First-principles data

r2SCAN gives HfRhAs (#186) a shear modulus of elasticity of 57 GPa and a Young's modulus (Y) of 152 GPa. r2SCAN predicts that RuO3 (#84) has an atomic volume of 16 Å^3/atom. rev-vdW-DF2 predicts that Sb3AsI12Br8Cl24 (P-1) has an atomic volume of 33 Å^3/atom. r2SCAN+rVV10 predicts that BiScCrO7 (#147) has a density of 4.90 g/cm³, an energy above the lowest-energy combination of other phases of 159 meV per atom and an E_coh per atom of 4.99 eV/atom. r2SCAN+D4 predicts that LiBiCuSbS4(001) surface (#31) has a surface energy σ of 0.3 J m⁻². r2SCAN+rVV10 gives InGaS3 (#160) an E_exf per unit area of 21.9 meV Å⁻². r2SCAN+U gives Ca2Co3O8 (P-1) an incompressibility of 148 GPa. r2SCAN predicts that the (110) surface of VCu (P4/nmm) has a workfunction of 4.6 eV. r2SCAN gives TlAg6Sc5(SeO4)12 (#12) a calculated E_gap of 1.5 eV. r2SCAN predicts that neutral v_Al in BaAl2C2 (#164) has a vacancy-induced change in total magnetic moment of 0.00 μ_B. r2SCAN+D4 predicts that PtTe(0001) surface (#166) has a surface energy σ of 0.3 J m⁻². r2SCAN predicts that LuScAl (#99) has an E_f of -0.3 eV/atom. r2SCAN gives MgZrN2 (#166) an E_f of -1.6 eV/atom. r2SCAN gives YHfRe4 (#186) a shear modulus of elasticity of 62 GPa and a Young's modulus (Y) of 173 GPa. G0W0 with the Bethe-Salpeter equation (from r2SCAN) predicts that ZrSnO3 (#14) has a lowest G₀W₀-BSE excitation energy at Q = 0 of 3.33 eV and a calculated binding energy of the exciton associated with the optical gap of 0.28 eV. r2SCAN predicts that NaCa5Nb6O19 (#36) has an atomic volume of 13 Å^3/atom. r2SCAN+U+rVV10, without spin-orbit coupling, over all directions gives LiCa2Mg12Ni4AlO20 (#12) an effective mass of electrons of 2.93 m₀. r2SCAN gives Hf9Si8N16 (#157) (no spin) an atomic volume of 12 Å^3/atom. r2SCAN gives V4Fe2Pt3 (#139) (remark: the magnetic order is undecided) a largest local moment of 2.46 μ_B, a spontaneous magnetization of 0.43 T, an absolute spin polarisation at the Fermi level of 11 % and an energy gain of the FM state over the most stable alternative spin configuration of 3 meV per magnetic atom. r2SCAN predicts that the (001) surface of Zr3In (Pmma) has a surface energy σ of 1.3 J m⁻². r2SCAN predicts that the (011) surface of Cu2GeS3 (Imm2) has a surface energy σ of 0.5 J m⁻². r2SCAN predicts that the (210) surface of Ca4Al6O12(O2) (#42) has a surface energy σ of 1.6 J m⁻². r2SCAN predicts that RbLiO(100) surface (#64) has a semi-local DFT ionization potential (IP) of 1.54 eV and a semilocal EA of -1.36 eV. r2SCAN+rVV10 gives the (114) surface of Pd4Pt2Au3Bi (Imm2) a surface energy σ of 1.6 J m⁻². r2SCAN predicts that RbBaSnNbO6 (#216) has an E_f of -2.6 eV/atom. PBEsol gives Sr3SiO5 (#130) an E_f of -3.0 eV/atom. HSE06 predicts that CaGa2O4 (#33) has a calculated Eg^dir of 4.87 eV. r2SCAN gives Al2S3(100) surface (#12) a semi-local DFT ionization potential (IP) of 6.41 eV and a semilocal EA of 4.28 eV. the study of adsorption in BEEF-vdW (on RPBE's structures) gives NbSiP(001) surface (#129) (slab: large) a BEEF-vdW ensemble uncertainty in the H adsorption energy of 0.06 eV. r2SCAN gives Na2Ta5N8(11-3) surface (#10) a workfunction of 2.8 eV. r2SCAN+rVV10 predicts that CsHf20HTe8 (Pm) has a density of 9.47 g/cm³, an energy above the lowest-energy combination of other phases of 43 meV per atom, an E_coh per atom of 5.73 eV/atom and a D(EF) of 0.50 per eV per atom. r2SCAN predicts that Mg2AlO2(BO3) (#55) has an E_f of -3.0 eV/atom.